DFT results

Crystal  Case  Theory  Remark  Result
N2H4* → NH2NH* + H* on Ru(0001) precovered with 11.8 O/nm²  slab cell with a surface area of 1.02 nm²  rev-vdW-DF2  -  N-H bond length in the transition state (breaking bond) 1.51 Å; magnitude of the TS imaginary frequency with the slab atoms held fixed 1161 cm^-1; q_ads(TS), net Bader charge 0.14 e; ZPE difference between transition state and initial state -0.26 eV
cubic In2O3  arsenic incorporated on the oxygen sublattice, +1 charge state, As displaced from the lattice site on relaxation, without phonon–carrier scattering  r2SCAN + T-matrix and Boltzmann transport  this method missed its lab check on dopants that give free carriers; the defect's scattering is probably a little low; rough, as it's largely extrapolated to long waves  phonon thermal conductivity at 300 K and a defect density of 1 × 10²¹ cm⁻³ 5.12 W/mK
reaction NiCp2* → Ni(Cp)* + (Cp)* on Si-terminated NiSi2(111)  -  harmonic transition-state theory on RPBE//rev-vdW-DF2  DFT didn't follow the whole path  log10(k_f/s⁻¹) at 200 °C 6.2; log10(k_f/s⁻¹) at 300 °C 7.4; log10(k_f/s⁻¹) at 400 °C 8.3; log10(k_rev/s⁻¹) at 300 °C, per site at unit coverages -5.4; log10 of the reactive sticking probability at 300 °C -10.8
gaseous VOCl  name: chlorooxovanadium  ωB97M-V//ωB97X-D3(BJ)  -  multiplicity of the most stable spin state 3
H_i in a-In-Ga-O (In:Ga = 1:5)  charge state -1, H bonded to Ga (1.57 Å), closest O 2.43 Å away from H  r2SCAN  a learned potential made the glass; this method's wavenumbers just missed their lab check  highest harmonic vibrational frequency of H 1903 cm^-1; Q_B(H) -0.43 e
wurtzite OZn  lanthanum incorporated on the zinc sublattice, best-case growth conditions for incorporation, μ_La = -4.26 eV and μ_Zn = 0 eV with the elemental standard states as zero  r2SCAN with HSE06 band edges  not converged with the cell's size; not checked against measurements  ΔE_f(q = +1) with the Fermi energy at the VBM -1.31 eV; formation energy with the Fermi level at midgap -0.04 eV
a regular Si-Si bond with added H near the interface of SiO2 on Si(001)  0.2 Å into the amorphous SiO2 from interface 2  HSE06  one site in one model; the passivant doesn't stay bonded at the defect; not checked against measurements  binding energy E_b vs. H_i located 7.1 Å into the Si (E_F at the Si CBM, positive = bound) 0.49 eV
gas-phase dissociation GaH3(NMe3) → GaH2(NMe3) + H  -  r2SCAN-D4//ωB97X-D3(BJ)  not checked against measurements  bond strength (BDE, 0 K) 3.45 eV
Si(NH2)2⁺ + H + 2e⁻ channel in electron ionization of gaseous SiH(NH2)2  -  ωB97M-V//ωB97X-D3(BJ)  not checked against measurements  thermodynamic threshold energy at 0 K 9.85 eV
slab model of the tetragonal HfO2 (001) surface (P42/nmc, free-standing, 6 cation layers)  Miller indices referred to a 3.6 × 3.6 × 5.2 Å cell, 1 NH3 adsorbed per 25 Å² surface cell on each side  r2SCAN+rVV10  not checked against measurements; the film left that phase as it relaxed, and what it became depends on the search  ⟨q_Bader⟩ of cations in cation layer 1 (surface layer = 1, average of both faces) 2.60 e; ⟨q_Bader⟩ of cations in cation layer 2 (surface layer = 1, average of both faces) 2.64 e; ⟨q_Bader⟩ of cations in cation layer 3 (surface layer = 1, average of both faces) 2.65 e
a free-standing (010) film of 10 cation layers cut from β (C2/m) Ga2O3  indexed on a 12.2 × 3.0 × 5.8 Å cell, with 7 HF taken up on each face per 69 Å² cell  PBEsol on r2SCAN+rVV10 geometries  not checked against measurements; sensitive to the arrangement of H  unsigned vacuum potential jump ΔV_vac between opposite faces 0.00 eV
ZrCp(NMe2)3 adsorbed on Mo(110), with half a layer of O in threefold hollows (2×1)  non-dissociative adsorption, θ = 0.89 nm⁻²  rev-vdW-DF2  at best metastable, as a reacted form is lower in r2SCAN+rVV10  shortest adsorbate–surface Zr–O distance 2.18 Å
4-formula-unit perovskite SrTiO3 cell containing 1 Mg and 1 W in place of Ti atoms  most stable of the configurations tested, unstressed P-1 structure  DD-PBE0 on r2SCAN+rVV10 geometries  not checked against measurements; its symmetry isn't settled  computed E_gap 3.86 eV
bare W(110)  reacted AlMe2(OiPr) (split into C4H10AlO (on W) and CH3 (on W)), coverage 0.88 per nm²  r2SCAN on r2SCAN+rVV10 geometries  other products may be lower  post-adsorption work function φ 3.87 eV
Cl⁻ formation from gaseous AlCl(NCO) by electron-induced ion-pair dissociation, leaving Al(NCO)⁺  -  ωB97M-V//ωB97X-D3(BJ)  not checked against measurements  thermodynamic threshold energy at 0 K 8.51 eV
initially clean Al(110) after adsorption of 4.4 S atoms per nm²  reaction H2S(g) → S(surface) + H2(g), 0.90 nm² slab cell  rev-vdW-DF2//r2SCAN+rVV10  r2SCAN+rVV10 missed its lab check; a rebuilt layer, which a real surface needn't reach  coverage-averaged reaction energy, 0 → this coverage -1.82 eV